First-principles data

Task: estimate the r2SCAN+SOC result for ordered Ta0.5Nb0.5TiAl2 (I4/mmm, No. 139).
Answer: DOS near EF (about ±0.4 eV) 0.618 states/eV per atom

Q: What does BEEF-vdW give for Fe_Ru (site 1 of 2) in Ca2Ru2O7 (Imma, No. 74) (1/8 substitution) (remark: doubtful)?
A: The DOS near EF (about ±0.4 eV) is 0.519 states/eV per atom, the electron spin polarization in an energy window around EF is 8.20 %, the total spin magnetic moment of the cell is 0.792 μ_B and the largest local spin magnetic moment μ_spin is 2.276 μ_B.

Task: estimate the AM05+U result for Cd_La in GdFeO3-type LaTiO3 (x_Cd = 25%).
Answer: DOS near EF (about ±0.4 eV) 0.453 states/eV per atom

Q: What does HSE06 give for K2NaCdF6 (I4/m, No. 87) (remark: doubtful: the average over energy may be far from the value at the Fermi level itself, and can even change the other way)?
A: The DOS near EF (about ±0.4 eV) is 0.503 states/eV per atom.